Computed values

the aqueous cleavage of the Ge-Si bond of GeH(SiH3)2-SiH3 (a cluster model of SiGe) by HF with H3O⁺, 3 further explicit waters, etchant at 1 mol/L, its parts already together, dissociative path | ωB97M-V/C-PCM//B3LYP-D4 (remark: this method missed its lab check; ωB97M-V's barriers for Ge and SiGe are far above those from measured etch rates) | overall free-energy barrier ΔG‡ (25 °C, largest climb from the reactants or any earlier minimum): 191.9 kJ/mol | log10 of the reaction rate per bond in 1/s from the Eyring equation at 25 °C with the preassociated etchant complex at 1 M: -20.8
aqueous-phase reaction of H2O with Si(OH)₃-SiH₂F (Si cluster model) that breaks the Si-Si bond, in neat water with 3 additional explicit waters, associative route | LC-ωPBE-D3(BJ)/SMD//B3LYP-D4 (remark: this method missed its lab check) | overall free-energy barrier ΔG‡ (25 °C, largest climb from the reactants or any earlier minimum): 112.8 kJ/mol | lg(k/s⁻¹) per bond from Eyring theory in pure H2O at 25 °C: -7.0
Ge–O bond scission in Ge(OH)₃-OGe(OH)₃, a molecular model of GeO₂, via acidic hydrolysis with H₃O⁺ in water, microsolvated by 6 extra waters, 1 mol/L etchant, associative route | ωB97M-V/SMD//B3LYP-D4 (remark: this method missed its lab check; probably too high, as the hydronium must stay beside the bond) | overall free-energy barrier ΔG‡ (25 °C, largest climb from the reactants or any earlier minimum): 41.8 kJ/mol | common logarithm of the transition-state theory (TST) rate per bond per second in 1 molar etchant at 25 °C: 5.5 | Eyring log(k2/M⁻¹ s⁻¹) per bond at 25 °C and infinite dilution: 5.5
silicon nitride wet-etch step in which water, aided by H₃PO₄, cleaves the Si–N bond of Si(NH₂)₂-NH in the ring cluster model Si(NH₂)₂NH(SiH₂NH) in aqueous solution, microsolvated by 3 extra waters, 1 mol/L etchant, associative route | ωB97M-V/SMD//B3LYP-D4 (remark: this method missed its lab check; ωB97M-V's Si-N barriers are far below those from measured etch rates) | overall free-energy barrier ΔG‡ (25 °C, largest climb from the reactants or any earlier minimum): 9.2 kJ/mol | common logarithm of the transition-state theory (TST) rate per bond per second in 1 molar etchant at 25 °C: 11.2
the aqueous cleavage of the Si-O bond of Si(OH)2F-OSi(OH)3 (a cluster model of SiO2) by HF, 2 further explicit waters, etchant at 1 mol/L, an alternative to the lowest path found, associative path | ωB97M-V/SMD//B3LYP-D4 (remark: this method missed its lab check) | overall free-energy barrier ΔG‡ (25 °C, largest climb from the reactants or any earlier minimum): 42.1 kJ/mol
Si(NH₂)F₂-NHSiH₃ + HO₂⁻ (O-O intact) in aqueous solution, Si-N bond cleavage (silicon nitride cluster model), microsolvated by 3 extra waters, 1 mol/L etchant, associative route | PBE0-D3(BJ)/SMD//B3LYP-D4 (remark: this method missed its lab check; ωB97M-V's Si-N barriers are far below those from measured etch rates) | overall free-energy barrier ΔG‡ (25 °C, largest climb from the reactants or any earlier minimum): 33.3 kJ/mol | common logarithm of the transition-state theory (TST) rate per bond per second in 1 molar etchant at 25 °C: 7.0
Si-O bond-breaking step in wet etching of Zr silicate by aqueous HF plus H₃O⁺ (cluster model SiF₃-OZr(OH)₃), 3 more waters included explicitly, 1 mol dm⁻³ etchant with its components already associated, proceeds associatively | LC-ωPBE-D3(BJ)/SMD//B3LYP-D4 (remark: this method missed its lab check; the metal has fewer neighbors than in many solids, so may react far more easily than its film; the metal may hold too few waters; forms with a further bridge, which can be much lower, were left out) | overall free-energy barrier ΔG‡ (25 °C, largest climb from the reactants or any earlier minimum): 39.5 kJ/mol | log10 of the reaction rate per bond in 1/s from the Eyring equation at 25 °C with the preassociated etchant complex at 1 M: 5.9
aqueous cleavage of the Si-C bond of Si(OH)₃-CF₃ (a cluster model of a low-k film, as made or after a plasma) by HF, microsolvated by 3 extra waters, 1 mol/L etchant, associative route | LC-ωPBE-D3(BJ)/SMD//B3LYP-D4 (remark: this method missed its lab check) | overall free-energy barrier ΔG‡ (25 °C, largest climb from the reactants or any earlier minimum): 91.8 kJ/mol | common logarithm of the transition-state theory (TST) rate per bond per second in 1 molar etchant at 25 °C: -3.3
water attack on the SiN_x model cluster SiF₃-N(SiH₃)₂ in the aqueous phase with rupture of the Si–N bond, no extra explicit H2O, [etchant] = 1 M, associative mechanism | DLPNO-CCSD(T)/CBS//B3LYP-D4 plus ωB97M-V/SMD solvation (remark: this method missed its lab check; ωB97M-V's Si-N barriers are far below those from measured etch rates) | overall free-energy barrier ΔG‡ (25 °C, largest climb from the reactants or any earlier minimum): 124.5 kJ/mol | lg(k/s⁻¹) per bond from Eyring theory in pure H2O at 25 °C: -9.0
OH⁻-induced splitting of the Si–N bond of the water-solvated silicon nitride cluster Si(NH₂)₂F-NHSiH₃, microsolvated by 6 extra waters, 1 mol/L etchant, associative route | r²SCAN-D4/SMD//B3LYP-D4 (remark: this method missed its lab check; ωB97M-V's Si-N barriers are far below those from measured etch rates) | overall free-energy barrier ΔG‡ (25 °C, largest climb from the reactants or any earlier minimum): 41.0 kJ/mol | common logarithm of the transition-state theory (TST) rate per bond per second in 1 molar etchant at 25 °C: 5.6
breaking of the In-N bond in a cluster model of InN, In(OH)F(H₂O)-NHIn(OH)₂(H₂O), on reaction with H₃PO₄ in the aqueous phase, 3 additional explicit waters, etchant concentration 1 mol/L, via initial coordination of the entering group to the metal | LC-ωPBE-D3(BJ)/SMD//B3LYP-D4 (remark: this method missed its lab check; the metal has fewer neighbors than in many solids, so may react far more easily than its film; the metal may hold too few waters; ωB97M-V's barriers on metals are below measured ones; forms with a further bridge, which can be much lower, were left out) | Gibbs free energy barrier at 25 °C (largest rise from the reactants or any preceding minimum, including off-path minima): 78.3 kJ/mol | common logarithm of the transition-state theory (TST) rate per bond per second in 1 molar etchant at 25 °C: -0.9
Si–N bond cleavage by F⁻ in the silicon nitride cluster model Si(NH₂)₂(OH)-NHSiH₃ in aqueous solution, 1 extra explicit H2O, 1 M etchant, associative mechanism | r²SCAN-D4/SMD//B3LYP-D4 (remark: this method missed its lab check; with so few waters the barrier may be far off; ωB97M-V's Si-N barriers are far below those from measured etch rates) | overall free-energy barrier ΔG‡ (25 °C, largest climb from the reactants or any earlier minimum): 46.5 kJ/mol | common logarithm of the transition-state theory (TST) rate per bond per second in 1 molar etchant at 25 °C: 4.7